Computed values

Compound & Case & Method & Remark & Stable charge with the Fermi level at the VBM of GaN [e] & Stable charge with the Fermi level at the CBM of GaN [e] \\
\hline
Ca_Ga defect near the Al₂O₃-on-GaN(0001) interface & 3.3 Å into the GaN from interface 1, the Ga face, (0001), of GaN against Al2O3 & TASK & one site in one model; shallow levels aren't counted & 0.00 & -1 \\
oxygen vacancy near the SiO₂/GaN(11̄00) interface & 4.5 Å into the amorphous SiO2 from interface 1, at a site bonded to 2 Si & HISS & one site in one model; shallow levels aren't counted & 2 & 0.00 \\
N vacancy near the Si₃N₄/polar-GaN interfaces & 6.0 Å into the GaN from interface 2, the N face, (000-1), of GaN against Si3N4 & TASK & one site in one model; shallow levels aren't counted & 1 & -1 \\
interface-adjacent O interstitial in the HfO₂/GaN(0001) heterostructure & 0.3 Å into the GaN from interface 1, the Ga face, (0001), of GaN against HfO2, bonded to 1 Ga + 1 N at charge 0, bonded to 1 Ga + 2 Hf at charge -2 & TASK & one site in one model; shallow levels aren't counted; the defect moves or rebonds away from this site; its depth differs with its charge & 0.00 & -2 \\